First-principles data

When the reaction O-H* + RuO4 → O-RuO3(OH)* on hydroxylated monoclinic HfO2(-111), with 2.3 terminal OH and 2.3 bridging OH per nm² (1.31 nm² cell) is calculated with r2SCAN+rVV10 (remark: this method missed its lab check on barriers; a lower path may exist; the reference surface relaxed to a lower form; the surface rearranged as it relaxed), the transition-state energy referenced to the reactants at infinite separation is -0.30 eV.

When the reaction [C5H7O2]* + Mo(CO)6 → [C5H7O2]Mo(CO)5* + CO at a full inhibitor layer of acetylacetone (enol) (bound by Hacac → C5H7O2* + ½ H2; 3.4 per nm²) on bare (100) face of TiN (supercell area of 1.78 nm²) is calculated with r2SCAN+rVV10 (remark: not checked against measurements; from a constrained structure, not a true saddle), the transition-state energy referenced to the reactants at infinite separation is 3.62 eV.

When the reaction O-[C3H9Si]* + AlH3(NMe3) → O-AlH2(NMe3)* + [C3H9Si]H (AlH3(NMe3) = trihydrido(trimethylamine)aluminium) at a full inhibitor layer of (dimethylamino)trimethylsilane (bound by SiMe3(NMe2) + H* → SiC3H9* + C2H7N; 0.7 per nm²) on methylated amorphous SiO2 (a model of SiOCH), with 2.8 Si-CH3 and 1.4 OH per nm² (1.45 nm² cell) is calculated with rev-vdW-DF2//r2SCAN+rVV10 (remark: not checked against measurements; an unconfirmed saddle; one patch of a glass that a learned potential made; the slab may have a lower form), the transition-state energy referenced to the reactants at infinite separation is 0.36 eV and the Ea from the adsorbed state is 0.85 eV.

When the reaction C6H17N2Si* → CH2* + C5H15N2Si* at a full inhibitor layer of bis(dimethylamino)dimethylsilane (bound by SiMe2(NMe2)2 → SiC6H17N2* + ½ H2; 1.9 per nm²) on Ru (0001), bare (supercell area of 1.57 nm²) is calculated with transition-state theory on rev-vdW-DF2//r2SCAN+rVV10 (remark: r2SCAN+rVV10 missed its lab check on layers' densities and losses; the products may lie far above their lowest places; with estimated vibrations), the log10 of the rate constant of the reverse reaction in s⁻¹ at 250 °C is 6.8.